DFT results

| Crystal | Space group | System | Functional | Remark | Result |
|---|---|---|---|---|---|
| Fe₃Pt₄Ni₂ | C2/m | - | r2SCAN+rVV10 | doubtful: it includes the strain energy of another functional's geometry | ΔH_f -0.26 eV/atom |
| Mg₃WO₆(010) surface | P2₁/c | 10.6 Å slab | GGA-PBEsol | - | electron affinity (EA) 3.09 eV |
| V₂GaC | P6₃/mmc | - | HLE17 | - | density of states N(E) averaged over approximately E_F ± 0.4 eV 0.676 states/eV per atom |
| ordered Mg₀.₂₅Cd₀.₅Zn₀.₂₅S | I-4 | neutral antisite Zn on the Cd sublattice (site 2 of 2), 32-atom supercell, referenced to the pure elements | MACE-MPA-0 (machine-learned potential) | - | ΔE_f -0.17 eV |
| HfSnS3Se | P-1 | As substituting for S (site 1 of 3), 1 in 12 | r2SCAN+D3(BJ) | - | unit cell dimension a 3.677 Å; length of lattice vector b 6.373 Å; unit-cell edge length c 12.60 Å; mean dopant-site bond length (CN = 3) 2.706 Å; change in average atomic volume 0.480 % |
| Mn₂InTaO₆ | R3 | substitutional S on the O site (site 1 of 2), 1 in every 24 substituted | r²SCAN | - | total magnetic moment per cell 0.000 μB; maximum spin magnetic moment on a single atom 4.314 μB |
| ScHfN₂(110) surface | P4/mmm | 6.7 Å slab | HSE | doubtful: it includes the strain energy of another functional's geometry | surface formation energy 1.53 J/m^2 |
| Nb₃MnS₆ | P6₃22 | - | PBEsol+DMFT | - | largest screened d-shell local moment in the paramagnetic phase 4.233 μB; maximum instantaneous local moment of a d shell 4.306 μB |